Calculated properties

We ran r²SCAN molecular dynamics on the recoil ejection of N from the surface of restructured model of amorphous Si₃N₄ containing NH₂ and NH (11.79 eV N recoil perpendicular to and away from the surface, site 2.80 Å below the outermost atom, 3 N–Si surface bonds, cell area 1.16 nm², 0 K, one run) (remark: a learned potential made the glass) and found that its kinetic energy of the N along the normal (at 74.35 fs) is 0.62 eV.

When the recoil ejection of N from the surface of bare GaN(101̄0) surface (9.16 eV N recoil perpendicular to and away from the surface, site 0.91 Å below the outermost atom, 4 N–Ga surface bonds, cell area 0.99 nm², 0 K, one run) is calculated with r²SCAN molecular dynamics, the kinetic energy of the N along the normal (at 55.15 fs) is 0.68 eV, the kinetic energy of the N along the normal (at 74.76 fs) is 0.42 eV and the kinetic energy of the N along the normal (at 97.22 fs) is 0.28 eV.